DFT results

[harmonic transition-state theory on optB88-vdW//rev-vdW-DF2] reaction Ru(Me-amd)2(CO)2* → Ru(CH3NC(CH3)NCH2)(Me-amd)(CO)2* + H* on Al-terminated RuAl(100) precovered with 13.6 H per nm², 1.61 nm² cell, Me-amd: N,N'-dimethylacetamidinate (remark: the same calculation in rev-vdW-DF2 missed its lab check on clean surfaces' barriers; may be too fast, as any rise to the separated fragments isn't counted): log10 of the forward rate constant in s⁻¹ at 200 °C = 1.9, log10 of the forward rate constant in s⁻¹ at 300 °C = 3.5, log10 of the forward rate constant in s⁻¹ at 400 °C = 4.7, log10(reaction probability per collision from the gas) at 300 °C, site blocking by the layer ignored = 0.0
[r2SCAN] amorphous In-Ga-Zn-O (In:Ga:Zn = 5:1:6), O atom (bonded to 3 In and 1 Zn; 3.24 Å from the defect) at an O vacancy with one H 3.2 Å away (charge -1; as H on metal; the missing O was bonded to 1 In, 1 Ga and 1 Zn; the metals nearest to the vacant site are In at 1.7 Å, In at 2.0 Å, In at 2.3 Å, Zn at 2.3 Å and Zn at 3.7 Å) (remark: such values missed their lab check; a learned potential made the glass; the structure isn't a minimum in HSE06; metals trap two of the electrons, and in HSE06 such forms are almost never as stable as charge +1): ¹⁷O QCC (C_Q) = -2.40 MHz, quadrupolar asymmetry parameter ηQ = 0.48
[HSE06] 4H-silicon carbide (P63mc), Mg-C pair (Mg(Si)–C(Si)), 4H polytype, charge -1, spin 1/2, on the quasi-cubic site of Si and the quasi-cubic site of Si, about C1 symmetry, nucleus: C with 4 Si at 1.88 to 1.90 Å, 2.91 Å from the atom with the most spin: isotropic ¹³C hyperfine coupling constant = 12.5 MHz, dipolar ¹³C hyperfine coupling constant T (A∥ = a_iso + 2T) = 4.68 MHz, Voronoi atomic spin population ρ = 0.041 electrons, s-orbital spin population in the atom's PAW sphere = 0.003 electrons, spin-up minus spin-down p occupation in the atom's PAW sphere = 0.024 electrons
[PBEsol (partly with r2SCAN force constants) + T-matrix and Boltzmann transport] monoclinic HfO2 (P21/c), As on O's site, threefold O site, charge +5, As relaxed off the site, like an interstitial beside a vacancy, no free-carrier scattering, 1e20 defects/cm³, averaged over directions (remark: the same calculation in r2SCAN missed its lab check on dopants that give free carriers; the defect's scattering is probably a little low; the host's anharmonic force constants fit less well than usual): κ_lat(200 K) = 11.3 W/m·K, κ_lat(400 K) = 6.76 W/m·K, κ_lat(600 K) = 5.03 W/m·K
[rev-vdW-DF2] clean AlN(10-10), ordered monolayer of the sulfonic acid C8H18O3S (R-SO3H → RSO3* + H*, R = octyl, H* on a surface anion), coverage 4.32 molecules nm⁻², 2 per surface cell (remark: this kind of calculation missed its lab check; such tilts were far too large): average chain tilt angle with respect to the surface normal = 38 deg
[B3LYP-D4/C-PCM] transition state in the aqueous cleavage of the Ge-H bond of Ge(SiH3)3-H (a cluster model of SiGe) by HF with H3O⁺, 3 further explicit waters, etchant at 1 mol/L, its parts already together, direct path with no adduct; at this point: Ge-F forms, Ge-H breaks and 3 H transfers: r(Ge–H_leaving) = 1.795 Å, modulus of the imaginary frequency ωi = 660 cm^-1, internuclear distance of the nascent Ge–F bond = 2.257 Å, entering group–reaction centre–leaving group angle = 176 deg
[r2SCAN+rVV10] freestanding GaSe monolayer with one Se atom replaced by CH (remark: such values missed their lab check): donor level (+/0) above Ev = -0.14 eV, donor level (+/0) below Ec = 2.73 eV, absolute (+1/0) transition level (vacuum level = 0) = -6.22 eV, acceptor level (0/-) above Ev = 0.55 eV, acceptor level (0/-) below Ec = 2.04 eV, absolute (0/-1) transition level (vacuum level = 0) = -5.53 eV
[r2SCAN with half a core hole] amorphous indium gallium oxide with an atomic In:Ga ratio of 3:1, O atom (neighbours In at 2.14 Å (which has 4 O), In at 2.21 Å (6 O), In at 2.27 Å (5 O), In at 2.27 Å (6 O); 2.16 Å from the defect) at an O vacancy (charge +2; the missing O was bonded to 3 In and 1 Ga; nearest metals In at 2.1 Å, In at 2.2 Å, In at 2.6 Å, Ga at 2.6 Å and In at 3.6 Å) (remark: such values missed their lab check; a learned potential made the glass): shift in the O K-edge absorption threshold with respect to the same atom without the defect = -0.22 eV, O K-edge absorption centroid shift relative to the same atom without the defect = -0.49 eV
[r2SCAN] As-vacancy defect near the interface of pseudomorphically strained Al0.25Ga0.75As on GaAs(001), 3.5 Å into the GaAs from interface 1, at a site bonded to 4 Ga, Fermi level at the VBM of GaAs, against grey As (remark: one site in one model; the defect moves or rebonds away from this site; not converged with the cell's size; not checked against measurements): formation energy of the -2 charge state = 4.90 eV, formation energy of the -3 charge state = 5.40 eV
[r2SCAN] O vacancy close to the SiO2/Al0.25Ga0.75N interface for the two polar orientations of Al0.25Ga0.75N, 5.8 Å into amorphous SiO2 from interface 2 (N face, (000-1), of Al0.25Ga0.75N), site bonded to 2 Si, EF at the Al0.25Ga0.75N VBM, relative to O2 molecules (remark: one site in one model; a nearby site is lower; a lower state of another sort isn't counted; not converged with the cell's size; not checked against measurements): formation energy of the +2 charge state = 4.06 eV
[LAK on r2SCAN geometries] amorphous In-Ga-Zn-O (In:Ga:Zn = 4:2:3), In atom (with a share of the trapped electrons; neighbours O at 2.10, 2.22, 2.24, 2.37 and 2.45 Å; nearest metal In at 2.82 Å; 2.13 Å from the defect) at an O vacancy holding one H (charge -1; as H on metal; the missing O was bonded to 2 In and 2 Zn; nearest metals In at 1.7 Å, In at 2.1 Å, Zn at 2.3 Å, Zn at 2.3 Å and In at 3.2 Å) (remark: such values missed their lab check, which had only other elements; a learned potential made the glass; metals trap two of the electrons, and in HSE06 such forms are almost never as stable as charge +1): ¹¹⁵In quadrupolar coupling constant C_Q = -260 MHz, quadrupolar asymmetry parameter ηQ = 0.71
[r2SCAN+rVV10] (101)-oriented alpha-cristobalite SiO2 with 4.9 Q3 Si-OH surface sites per nm², loss peak (mostly the O-H stretch of weakly hydrogen-bonded OH bonded to Si; the higher in wavenumber of 2 such) in the infrared difference spectrum (after less before, reacting groups only, field normal to the surface, 20 cm-1 line width) of the step O-H* + Ru(EtCp)(dmpd) → O-Ru(dmpd)* + EtCpH (dmpd = 2,4-dimethylpentadienyl), in-plane cell area of 1.6 nm² (remark: such values missed their lab check in r2SCAN+rVV10; the product may have lower forms): harm. freq. = 3773 cm^-1
[LAK with a full core hole on r2SCAN geometries] amorphous In-Ga-Zn-O (In:Ga:Zn = 1:3:6), O atom (of a hydroxyl; neighbours Ga at 1.96 Å (which has 5 O), Zn at 2.00 Å (4 O); H at 0.976 Å; 0.98 Å from the defect) at interstitial H (charge +1; as a hydroxyl; nearest metals Ga at 2.4 Å, Zn at 2.6 Å, Zn at 2.6 Å, Ga at 2.8 Å and Zn at 3.1 Å), broadened by 1 eV, energy scale aligned to the experimental peak of ZnO (remark: not checked against measurements; a learned potential made the glass): σ_peak (O K-edge absorption, 1st of 3 peaks) = 1.29 Mb, σ_peak (O K-edge, 2nd of 3 peaks) = 1.24 Mb, σ_peak (O K-edge XAS, peak 3 of 3) = 0.51 Mb
[r2SCAN] interstitial Y atom in organosilicate glass (SiCOH) with 25% CH2 bridges, averaged over the lowest-energy site in each cell (remark: not checked against measurements; the glass is a bond-switching model): transition level (3+/+) above Ev = 1.23 eV, donor level (+/0) above Ev = 4.19 eV
[HSE06 on r2SCAN geometries] amorphous In2O3, In atom (bonded to 6 O; 3.56 Å from the defect) at an O vacancy with one H 2.8 Å away (charge -1; as H on metal; the missing O was bonded to 4 In; the metals nearest to the vacant site are In at 1.8 Å, In at 2.1 Å, In at 2.1 Å, In at 2.6 Å and In at 3.7 Å) (remark: such values missed their lab check, which had only other elements; a learned potential made the glass; it may ionize in a larger cell; metals trap two of the electrons, and in HSE06 such forms are almost never as stable as charge +1; the sign means little, as η is near 1): ¹¹⁵In quadrupolar coupling constant C_Q = 138 MHz
[HSE06+D3(BJ)] oxygen vacancy with added NH near the interface of amorphous HfO2 on monolayer WS2, d_int = 1.1 Å (in a-HfO2, from interface #1) (remark: one site in one model; the defect moves or rebonds away from this site; a lower structure may be missing; not checked against measurements): binding energy (positive if bound) relative to a free NH radical (Fermi level at mid-gap of monolayer WS2) = 2.75 eV, binding energy (positive if bound) relative to a free NH radical (Fermi level at the CBM of monolayer WS2) = 4.82 eV